{"formula": "BaBiO2(NO3)", "sg": "Cm", "case": "free holes", "xc": "r2SCAN+SOC", "Seebeck coefficient at 900 K and a carrier concentration of 1e+18 cm⁻³ [μV/K]": 742, "Seebeck coefficient at 900 K and a carrier concentration of 1e+19 cm⁻³ [μV/K]": 544, "Seebeck coefficient at 900 K and a carrier concentration of 1e+20 cm⁻³ [μV/K]": 346, "Seebeck coefficient at 900 K and a carrier concentration of 1e+21 cm⁻³ [μV/K]": 154}
{"formula": "In2SeS", "sg": "P3m1", "case": "electrons", "xc": "r2SCAN+SOC", "remark": "The undoped crystal's own electrons and holes change the coefficient by 10 μV/K or more up to 10¹⁸ per cm³ at 900 K, and the second set's often at heavier doping and lower temperature too. Those values hang on the gap, and on giving electrons and holes the same relaxation time. r2SCAN usually makes a gap too narrow. HSE06 gives these bands a gap of 1.04 eV", "Seebeck coefficient at 900 K and a carrier concentration of 1e+18 cm⁻³ [μV/K]": -454, "Seebeck coefficient at 900 K and a carrier concentration of 1e+19 cm⁻³ [μV/K]": -320, "Seebeck coefficient at 900 K and a carrier concentration of 1e+20 cm⁻³ [μV/K]": -185}
{"formula": "Tl3BSe3", "sg": "P21/m", "case": "free holes", "xc": "r2SCAN+SOC", "remark": "The undoped crystal's own electrons and holes change the coefficient by 10 μV/K or more up to 10¹⁸ per cm³ at 900 K, and the second set's often at heavier doping and lower temperature too. Those values hang on the gap, and on giving electrons and holes the same relaxation time. r2SCAN usually makes a gap too narrow. HSE06 gives these bands a gap of 1.10 eV", "Seebeck coefficient at 900 K and a carrier concentration of 1e+18 cm⁻³ [μV/K]": 452, "Seebeck coefficient at 900 K and a carrier concentration of 1e+19 cm⁻³ [μV/K]": 433, "Seebeck coefficient at 900 K and a carrier concentration of 1e+20 cm⁻³ [μV/K]": 245, "Seebeck coefficient at 900 K and a carrier concentration of 1e+21 cm⁻³ [μV/K]": 98}
{"formula": "Na2SnGe2O6(OH)2", "sg": "P-1", "case": "free holes", "xc": "r2SCAN+SOC", "remark": "The holes are so heavy that they may hop rather than move in bands, which the calculation assumes", "Seebeck coefficient at 900 K and a carrier concentration of 1e+18 cm⁻³ [μV/K]": 819, "Seebeck coefficient at 900 K and a carrier concentration of 1e+19 cm⁻³ [μV/K]": 621, "Seebeck coefficient at 900 K and a carrier concentration of 1e+20 cm⁻³ [μV/K]": 422, "Seebeck coefficient at 900 K and a carrier concentration of 1e+21 cm⁻³ [μV/K]": 226}
{"formula": "Ca2ZnWN4", "sg": "Pmn21", "case": "free holes", "xc": "HSE06+SOC", "Seebeck coefficient at 900 K and a carrier concentration of 1e+18 cm⁻³ [μV/K]": 861, "Seebeck coefficient at 900 K and a carrier concentration of 1e+19 cm⁻³ [μV/K]": 662, "Seebeck coefficient at 900 K and a carrier concentration of 1e+20 cm⁻³ [μV/K]": 464, "Seebeck coefficient at 900 K and a carrier concentration of 1e+21 cm⁻³ [μV/K]": 267}
{"formula": "Mg6HfO8", "sg": "Fm-3m", "case": "n-type carriers", "xc": "r2SCAN+SOC", "Seebeck coefficient at 900 K and a carrier concentration of 1e+18 cm⁻³ [μV/K]": -512, "Seebeck coefficient at 900 K and a carrier concentration of 1e+19 cm⁻³ [μV/K]": -316, "Seebeck coefficient at 900 K and a carrier concentration of 1e+20 cm⁻³ [μV/K]": -139}
{"formula": "In6Se7", "sg": "P21/m", "case": "n-type carriers", "xc": "r2SCAN+SOC", "remark": "The undoped crystal's own electrons and holes change the coefficient by 10 μV/K or more up to 10¹⁸ per cm³ at 300 K, up to 10¹⁹ at 600 K and up to 10²⁰ at 900 K, and the second set's often at heavier doping and lower temperature too. Those values hang on the gap, and on giving electrons and holes the same relaxation time. r2SCAN usually makes a gap too narrow. HSE06 gives these bands a gap of 0.30 eV", "Seebeck coefficient at 900 K and a carrier concentration of 1e+18 cm⁻³ [μV/K]": -70, "Seebeck coefficient at 900 K and a carrier concentration of 1e+19 cm⁻³ [μV/K]": -102, "Seebeck coefficient at 900 K and a carrier concentration of 1e+20 cm⁻³ [μV/K]": -176, "Seebeck coefficient at 900 K and a carrier concentration of 1e+21 cm⁻³ [μV/K]": -66}
{"formula": "AgGa3As2Se2", "sg": "P-4m2", "case": "electrons", "xc": "HSE06+SOC", "Seebeck coefficient at 900 K and a carrier concentration of 1e+18 cm⁻³ [μV/K]": -338, "Seebeck coefficient at 900 K and a carrier concentration of 1e+19 cm⁻³ [μV/K]": -165, "Seebeck coefficient at 900 K and a carrier concentration of 1e+20 cm⁻³ [μV/K]": -94}
{"formula": "Pd5SnSi", "sg": "P4/mmm", "case": "free holes", "xc": "r2SCAN+SOC", "remark": "The undoped crystal's own electrons and holes change the coefficient by 10 μV/K or more up to 10²⁰ per cm³ at 300 K, up to 10²¹ at 600 K and up to 10²¹ at 900 K, and the second set's often at heavier doping and lower temperature too. Those values hang on the overlap, and on giving electrons and holes the same relaxation time", "Seebeck coefficient at 900 K and a carrier concentration of 1e+18 cm⁻³ [μV/K]": 9, "Seebeck coefficient at 900 K and a carrier concentration of 1e+19 cm⁻³ [μV/K]": 9, "Seebeck coefficient at 900 K and a carrier concentration of 1e+20 cm⁻³ [μV/K]": 10, "Seebeck coefficient at 900 K and a carrier concentration of 1e+21 cm⁻³ [μV/K]": 18}
{"formula": "InTiSbO6", "sg": "P-31c", "case": "electrons", "xc": "r2SCAN+SOC", "Seebeck coefficient at 900 K and a carrier concentration of 1e+18 cm⁻³ [μV/K]": -802, "Seebeck coefficient at 900 K and a carrier concentration of 1e+19 cm⁻³ [μV/K]": -604, "Seebeck coefficient at 900 K and a carrier concentration of 1e+20 cm⁻³ [μV/K]": -407, "Seebeck coefficient at 900 K and a carrier concentration of 1e+21 cm⁻³ [μV/K]": -218}
{"formula": "Mg2Ga2S5", "sg": "P-3m1", "case": "n-type carriers", "xc": "r2SCAN+SOC", "Seebeck coefficient at 900 K and a carrier concentration of 1e+18 cm⁻³ [μV/K]": -494, "Seebeck coefficient at 900 K and a carrier concentration of 1e+19 cm⁻³ [μV/K]": -303, "Seebeck coefficient at 900 K and a carrier concentration of 1e+20 cm⁻³ [μV/K]": -160}
{"formula": "Nb2O3", "sg": "R-3", "case": "free holes", "xc": "r2SCAN+SOC", "remark": "The undoped crystal's own electrons and holes change the coefficient by 10 μV/K or more up to 10¹⁸ per cm³ at 300 K, up to 10²⁰ at 600 K and up to 10²⁰ at 900 K, and the second set's often at heavier doping and lower temperature too. Those values hang on the gap, and on giving electrons and holes the same relaxation time. r2SCAN usually makes a gap too narrow. HSE06 gives these bands a gap of 0.49 eV", "Seebeck coefficient at 900 K and a carrier concentration of 1e+18 cm⁻³ [μV/K]": 133, "Seebeck coefficient at 900 K and a carrier concentration of 1e+19 cm⁻³ [μV/K]": 134, "Seebeck coefficient at 900 K and a carrier concentration of 1e+20 cm⁻³ [μV/K]": 141, "Seebeck coefficient at 900 K and a carrier concentration of 1e+21 cm⁻³ [μV/K]": 73}
{"formula": "ZnAu2O4", "sg": "I41/a", "case": "free holes", "xc": "HSE06+SOC", "Seebeck coefficient at 900 K and a carrier concentration of 1e+18 cm⁻³ [μV/K]": 788, "Seebeck coefficient at 900 K and a carrier concentration of 1e+19 cm⁻³ [μV/K]": 589, "Seebeck coefficient at 900 K and a carrier concentration of 1e+20 cm⁻³ [μV/K]": 391, "Seebeck coefficient at 900 K and a carrier concentration of 1e+21 cm⁻³ [μV/K]": 189}
{"formula": "BaSbO(BO3)", "sg": "Pnma", "case": "free holes", "xc": "HSE06+SOC", "Seebeck coefficient at 900 K and a carrier concentration of 1e+18 cm⁻³ [μV/K]": 805, "Seebeck coefficient at 900 K and a carrier concentration of 1e+19 cm⁻³ [μV/K]": 607, "Seebeck coefficient at 900 K and a carrier concentration of 1e+20 cm⁻³ [μV/K]": 408, "Seebeck coefficient at 900 K and a carrier concentration of 1e+21 cm⁻³ [μV/K]": 206}
{"formula": "Cu2HgSnTe2S2", "sg": "Fmm2", "case": "electrons", "xc": "r2SCAN+SOC", "remark": "The undoped crystal's own electrons and holes change the coefficient by 10 μV/K or more up to 10¹⁹ per cm³ at 300 K, up to 10²⁰ at 600 K and up to 10²⁰ at 900 K, and the second set's often at heavier doping and lower temperature too. Those values, of which some even have their sign reversed, hang on the overlap, and on giving electrons and holes the same relaxation time. r2SCAN can close a real gap. HSE06 gives these bands a gap of 0.23 eV", "Seebeck coefficient at 900 K and a carrier concentration of 1e+18 cm⁻³ [μV/K]": -13, "Seebeck coefficient at 900 K and a carrier concentration of 1e+19 cm⁻³ [μV/K]": -18, "Seebeck coefficient at 900 K and a carrier concentration of 1e+20 cm⁻³ [μV/K]": -59, "Seebeck coefficient at 900 K and a carrier concentration of 1e+21 cm⁻³ [μV/K]": -52}
{"formula": "MgZnO2", "sg": "P3m1", "case": "free holes", "xc": "r2SCAN+SOC", "Seebeck coefficient at 900 K and a carrier concentration of 1e+18 cm⁻³ [μV/K]": 805, "Seebeck coefficient at 900 K and a carrier concentration of 1e+19 cm⁻³ [μV/K]": 607, "Seebeck coefficient at 900 K and a carrier concentration of 1e+20 cm⁻³ [μV/K]": 409, "Seebeck coefficient at 900 K and a carrier concentration of 1e+21 cm⁻³ [μV/K]": 213}
{"formula": "SrLaAlS4", "sg": "P21/m", "case": "n-type carriers", "xc": "r2SCAN+SOC", "Seebeck coefficient at 900 K and a carrier concentration of 1e+18 cm⁻³ [μV/K]": -584, "Seebeck coefficient at 900 K and a carrier concentration of 1e+19 cm⁻³ [μV/K]": -386, "Seebeck coefficient at 900 K and a carrier concentration of 1e+20 cm⁻³ [μV/K]": -197, "Seebeck coefficient at 900 K and a carrier concentration of 1e+21 cm⁻³ [μV/K]": -52}
{"formula": "CuBeGaSe3", "sg": "Cm", "case": "n-type carriers", "xc": "r2SCAN+SOC", "Seebeck coefficient at 900 K and a carrier concentration of 1e+18 cm⁻³ [μV/K]": -532, "Seebeck coefficient at 900 K and a carrier concentration of 1e+19 cm⁻³ [μV/K]": -350, "Seebeck coefficient at 900 K and a carrier concentration of 1e+20 cm⁻³ [μV/K]": -190, "Seebeck coefficient at 900 K and a carrier concentration of 1e+21 cm⁻³ [μV/K]": -78}
{"formula": "orthorhombic TiNiSi", "case": "free holes", "xc": "HSE06+SOC", "Seebeck coefficient at 900 K and a carrier concentration of 1e+18 cm⁻³ [μV/K]": -16, "Seebeck coefficient at 900 K and a carrier concentration of 1e+19 cm⁻³ [μV/K]": -16, "Seebeck coefficient at 900 K and a carrier concentration of 1e+20 cm⁻³ [μV/K]": -8, "Seebeck coefficient at 900 K and a carrier concentration of 1e+21 cm⁻³ [μV/K]": 51}
{"formula": "Sr3Al2WO9", "sg": "P-3m1", "case": "electrons", "xc": "r2SCAN+SOC", "Seebeck coefficient at 900 K and a carrier concentration of 1e+18 cm⁻³ [μV/K]": -798, "Seebeck coefficient at 900 K and a carrier concentration of 1e+19 cm⁻³ [μV/K]": -599, "Seebeck coefficient at 900 K and a carrier concentration of 1e+20 cm⁻³ [μV/K]": -403, "Seebeck coefficient at 900 K and a carrier concentration of 1e+21 cm⁻³ [μV/K]": -214}
{"formula": "anti-Ruddlesden-Popper Sr4P2O", "sg": "I4/mmm", "case": "electrons", "xc": "r2SCAN+SOC", "Seebeck coefficient at 900 K and a carrier concentration of 1e+18 cm⁻³ [μV/K]": -512, "Seebeck coefficient at 900 K and a carrier concentration of 1e+19 cm⁻³ [μV/K]": -316, "Seebeck coefficient at 900 K and a carrier concentration of 1e+20 cm⁻³ [μV/K]": -141}
{"formula": "K6MgO4", "sg": "P63mc", "case": "free holes", "xc": "HSE06+SOC", "Seebeck coefficient at 900 K and a carrier concentration of 1e+18 cm⁻³ [μV/K]": 805, "Seebeck coefficient at 900 K and a carrier concentration of 1e+19 cm⁻³ [μV/K]": 607, "Seebeck coefficient at 900 K and a carrier concentration of 1e+20 cm⁻³ [μV/K]": 409, "Seebeck coefficient at 900 K and a carrier concentration of 1e+21 cm⁻³ [μV/K]": 216}
{"formula": "CuZn2AlTe4", "sg": "I-42m", "case": "holes", "xc": "HSE06+SOC", "Seebeck coefficient at 900 K and a carrier concentration of 1e+18 cm⁻³ [μV/K]": 616, "Seebeck coefficient at 900 K and a carrier concentration of 1e+19 cm⁻³ [μV/K]": 418, "Seebeck coefficient at 900 K and a carrier concentration of 1e+20 cm⁻³ [μV/K]": 230, "Seebeck coefficient at 900 K and a carrier concentration of 1e+21 cm⁻³ [μV/K]": 91}
{"formula": "KAlF4", "sg": "P21/m", "case": "n-type carriers", "xc": "r2SCAN+SOC", "Seebeck coefficient at 900 K and a carrier concentration of 1e+18 cm⁻³ [μV/K]": -564, "Seebeck coefficient at 900 K and a carrier concentration of 1e+19 cm⁻³ [μV/K]": -367, "Seebeck coefficient at 900 K and a carrier concentration of 1e+20 cm⁻³ [μV/K]": -180}
{"formula": "K2WO4", "sg": "C2/m", "case": "free holes", "xc": "HSE06+SOC", "Seebeck coefficient at 900 K and a carrier concentration of 1e+18 cm⁻³ [μV/K]": 794, "Seebeck coefficient at 900 K and a carrier concentration of 1e+19 cm⁻³ [μV/K]": 596, "Seebeck coefficient at 900 K and a carrier concentration of 1e+20 cm⁻³ [μV/K]": 398, "Seebeck coefficient at 900 K and a carrier concentration of 1e+21 cm⁻³ [μV/K]": 206}
{"formula": "Y2MgSe4", "sg": "Fd-3m", "case": "free holes", "xc": "HSE06+SOC", "Seebeck coefficient at 900 K and a carrier concentration of 1e+18 cm⁻³ [μV/K]": 674, "Seebeck coefficient at 900 K and a carrier concentration of 1e+19 cm⁻³ [μV/K]": 476, "Seebeck coefficient at 900 K and a carrier concentration of 1e+20 cm⁻³ [μV/K]": 281, "Seebeck coefficient at 900 K and a carrier concentration of 1e+21 cm⁻³ [μV/K]": 111}
{"formula": "In2SiS3", "sg": "P-1", "case": "free holes", "xc": "r2SCAN+SOC", "remark": "The undoped crystal's own electrons and holes change the coefficient by 10 μV/K or more up to 10¹⁸ per cm³ at 900 K, and the second set's often at heavier doping and lower temperature too. Those values hang on the gap, and on giving electrons and holes the same relaxation time. r2SCAN usually makes a gap too narrow. HSE06 gives these bands a gap of 1.02 eV", "Seebeck coefficient at 900 K and a carrier concentration of 1e+18 cm⁻³ [μV/K]": 297, "Seebeck coefficient at 900 K and a carrier concentration of 1e+19 cm⁻³ [μV/K]": 377, "Seebeck coefficient at 900 K and a carrier concentration of 1e+20 cm⁻³ [μV/K]": 192, "Seebeck coefficient at 900 K and a carrier concentration of 1e+21 cm⁻³ [μV/K]": 56}
{"formula": "Mg4TeSe2S", "sg": "P-4m2", "case": "holes", "xc": "r2SCAN+SOC", "Seebeck coefficient at 900 K and a carrier concentration of 1e+18 cm⁻³ [μV/K]": 741, "Seebeck coefficient at 900 K and a carrier concentration of 1e+19 cm⁻³ [μV/K]": 543, "Seebeck coefficient at 900 K and a carrier concentration of 1e+20 cm⁻³ [μV/K]": 344, "Seebeck coefficient at 900 K and a carrier concentration of 1e+21 cm⁻³ [μV/K]": 141}
{"formula": "4H-CdBr2", "case": "n-type carriers", "xc": "HSE06+SOC", "Seebeck coefficient at 900 K and a carrier concentration of 1e+18 cm⁻³ [μV/K]": -475, "Seebeck coefficient at 900 K and a carrier concentration of 1e+19 cm⁻³ [μV/K]": -281, "Seebeck coefficient at 900 K and a carrier concentration of 1e+20 cm⁻³ [μV/K]": -114}
{"formula": "CaSn2F6", "sg": "P-1", "case": "free holes", "xc": "HSE06+SOC", "Seebeck coefficient at 900 K and a carrier concentration of 1e+18 cm⁻³ [μV/K]": 747, "Seebeck coefficient at 900 K and a carrier concentration of 1e+19 cm⁻³ [μV/K]": 549, "Seebeck coefficient at 900 K and a carrier concentration of 1e+20 cm⁻³ [μV/K]": 350, "Seebeck coefficient at 900 K and a carrier concentration of 1e+21 cm⁻³ [μV/K]": 149}
{"formula": "Hf2ZrN4", "sg": "Cmcm", "case": "n-type carriers", "xc": "r2SCAN+SOC", "remark": "The undoped crystal's own electrons and holes change the coefficient by 10 μV/K or more up to 10¹⁸ per cm³ at 300 K, up to 10¹⁹ at 600 K and up to 10²⁰ at 900 K, and the second set's often at heavier doping and lower temperature too. Those values hang on the gap, and on giving electrons and holes the same relaxation time. r2SCAN usually makes a gap too narrow. HSE06 gives these bands a gap of 0.72 eV", "Seebeck coefficient at 900 K and a carrier concentration of 1e+18 cm⁻³ [μV/K]": -60, "Seebeck coefficient at 900 K and a carrier concentration of 1e+19 cm⁻³ [μV/K]": -96, "Seebeck coefficient at 900 K and a carrier concentration of 1e+20 cm⁻³ [μV/K]": -177, "Seebeck coefficient at 900 K and a carrier concentration of 1e+21 cm⁻³ [μV/K]": -63}
{"formula": "LaCuZnP2", "sg": "P3m1", "case": "n-type carriers", "xc": "HSE06+SOC", "Seebeck coefficient at 900 K and a carrier concentration of 1e+18 cm⁻³ [μV/K]": -73, "Seebeck coefficient at 900 K and a carrier concentration of 1e+19 cm⁻³ [μV/K]": -299, "Seebeck coefficient at 900 K and a carrier concentration of 1e+20 cm⁻³ [μV/K]": -240, "Seebeck coefficient at 900 K and a carrier concentration of 1e+21 cm⁻³ [μV/K]": -100}